Simulation summary

At the PBE level, orthorhombic NbHf₃O₈ in Amm2 (remark: doubtful: it includes the strain energy of another functional's geometry) shows a formation energy from the elements of -3.23 eV per atom.
At the r²SCAN level, tetragonal NiAu₂Fe in P4/mmm (remark: doubtful: it includes the strain energy of another functional's geometry) shows a formation energy from the elements of 0.10 eV per atom.
According to PBE, orthorhombic Ge₃SnSe₂Te₂ in Pmmm (remark: doubtful: it includes the strain energy of another functional's geometry) has a formation energy from the elements of -0.18 eV per atom.
According to MACE-MPA-0 (machine-learned potential), trigonal Cu₆S₄SeTe in P3m1 has a formation energy from the elements of -0.16 eV per atom.
At the SCAN level, trigonal Ni₃CoSi₂ in P3̄m1 (remark: doubtful: it includes the strain energy of another functional's geometry) shows a formation energy from the elements of -0.46 eV per atom.
At the PBEsol+D3(BJ) level, tetragonal SnPbCs₂Br₆ in P4/m (remark: doubtful: it includes the strain energy of another functional's geometry) shows a formation energy from the elements of -1.50 eV per atom.
According to PBE, tetragonal NbZrO₄ in P4̄m2 has a formation energy from the elements of -2.82 eV per atom.
At the r²SCAN+rVV10 level, trigonal HgGe₂SnTe₅ in P3m1 (remark: doubtful: it includes the strain energy of another functional's geometry) shows a formation energy from the elements of -0.06 eV per atom.